DFT results

LC-ωPBE-D3(BJ)/SMD//B3LYP-D4 with no outer waters gives the reaction [Co(H2O)6]²⁺ + CHO2⁻ ⇌ [Co(CHO2)(H2O)5]⁺ + H2O in aqueous solution (ligand, in any protonation state: formate) (remark: the same calculation in ωB97M-V/SMD missed its lab check; the method's mean absolute error on like measurements is 8.8 log units) a log10 of the association constant at 25 °C of 6.1. harmonic transition-state theory on optB88-vdW//rev-vdW-DF2 predicts that the reaction Ti(N(CH3)2)2(Cp)* → Ti(N(CH3)2)2* + (Cp)* on Si-terminated C49-TiSi2(021) (axes a < c < b) (remark: the same calculation in rev-vdW-DF2 missed its lab check on barriers; only an estimate, as no saddle converged) has a log10 of the forward rate coefficient in s⁻¹ at 200 °C of 0.0, a log10 of the forward rate coefficient in s⁻¹ at 300 °C of 2.3, a log10 of the forward rate coefficient in s⁻¹ at 400 °C of 3.9 and a base-10 logarithm of the per-site reverse rate constant in s⁻¹ at 300 °C and unit coverages of 2.6. LAK gives PdTl2 [I4/mcm] (r2SCAN structure) a (ρ₀λ)_a, constant mean free path of 14.2 ×10⁻¹⁶ Ω m², a ρλ along the c axis at constant λ of 17.8 ×10⁻¹⁶ Ω m² and a constant-mean-free-path ρλ (harmonic mean over the three principal axes) of 15.2 ×10⁻¹⁶ Ω m². DFT (LDA) predicts that tetragonal (P42/nmc) ZrO2 with Mg on 3.12% of the cation sites and compensating vacancies on 1.56% of the O sites (clamped to the polar phase's (111) plane at +2% biaxial strain, in its own lowest orientation, one quasi-random Zr31MgO63 cell) (remark: not checked against measurements; the tetragonal cell is distorted, and is tetragonal only on average) has a pseudocubic short-axis length of 5.067 Å, a second-longest pseudocubic lattice parameter of 5.070 Å and a longest pseudocubic lattice parameter of 5.158 Å. RPBE//r2SCAN+rVV10 predicts that the reaction Ta(NtBu)(NMe2)3 → C10H26N4Ta* + H* (by C-H scission; Ta(NtBu)(NMe2)3 = (tert-butylimido)tris(dimethylamido)tantalum) on clean Ru(0001) surface (1.01 nm² cell) (remark: not checked against measurements) has a ΔE, separated reactants → adsorbed products of 0.38 eV. TASK gives interstitial hydrogen near the interfaces of a Hf0.5Zr0.5O2/SiO2 bilayer dielectric on Si(001) (1.4 Å into the amorphous Hf0.5Zr0.5O2 from interface 3, the second interface of SiO2 with Hf0.5Zr0.5O2, bonded to 1 O at charge +1, bonded to 1 Hf + 1 Zr at charge -1) (remark: one site in one model; not converged with the cell's size; the same calculation in HSE06 missed its lab check) a defect level (+1/-1) above E_V of silicon of 0.17 eV. DFT (PBEsol) gives phosphorus vacancies in zinc blende indium monophosphide (charge +1) (remark: a lower structure may have been missed; this charge state may not be the stable one) a radial distance r from the vacancy site to each of the 2 nearest In atoms of 2.15 Å and a vacancy–In distance (3rd to 4th nearest In atoms) of 2.93 Å. DFT (r2SCAN) gives the Al vacancy on Au-terminated fluorite AuAl2(100) (ideal cut, lowest-energy termination) (remark: not checked against measurements; its lowest form is 2 × Al vacancy plus Al adatom; a lower form of the defect may exist; this ideal face wouldn't be stable in equilibrium) a Vineyard prefactor of 1.7 THz and a TS imaginary frequency (magnitude) of 2.6 THz. RPBE predicts that Al on Sc's site paired with one Sc vacancy in Al3Sc [Pm-3m] (remark: the same calculation in r2SCAN missed its lab check on diffusion in compounds) has an effective defect formation energy in the stoichiometric compound at 300 °C of 2.62 eV. HSE06-D3(BJ)//r2SCAN+rVV10 predicts that the etch step (*N)2(*NH)Si(NH2) + H2O(g) → (*N)2(*NH)Si(OH) + NH3(g) (H2O replacing NH2) on amorphous Si3N4 functionalized with NH2 (4.3/nm²) and NH (4.3/nm²) (at the Si that starts bonded to N at 1.71, N at 1.71, N at 1.81 and N at 1.85 Å, whose 1.71 Å bond breaks, 1.16 nm² cell) (remark: r2SCAN+rVV10 missed its lab check on barriers; its edge-sharing tetrahedra may be unusually reactive; one patch of a glass that a learned potential made; one site of one small amorphous model; other bonds change too; the surface is metastable, as it has a lower form) has an activation energy from the adsorbed state of 1.41 eV, a transition-state energy relative to the separated reactants of 0.99 eV and a backward barrier from a reaction intermediate of 2.30 eV. r2SCAN+rVV10 gives the reaction O-H* + InMe3 → O-InMe2* + CH4 (InMe3 = trimethylindium) on a-HfO2 slab with 6.7 surface OH per nm² (1.19 nm² cell) (remark: one patch of a glass that a learned potential made) a d_TS(H–C) of the bond formed in the reaction of 1.40 Å, a d_TS(In–O) of the bond formed in the reaction of 2.20 Å, a d_TS(O–H) of the bond cleaved in the reaction of 1.23 Å, a d_TS(In–C) of the bond cleaved in the reaction of 2.45 Å, a lower bound on the saddle-point imaginary frequency of 1109 cm-1 and a zero-point energy correction to the transition-state energy relative to the separated reactants of -0.05 eV. rev-vdW-DF2 on r2SCAN+rVV10 geometries gives the reaction Si-O + H2O → Si-OH + H-O of one molecule with one Si-O bond in amorphous SiO2 of ordinary density, built by bond switching (lowest found in a search over such bonds) (remark: the same calculation in r2SCAN+rVV10 missed its lab check on reaction energies; the glass is a bond-switching model) an E(product) − E(empty glass) − E(free molecule) of -0.74 eV.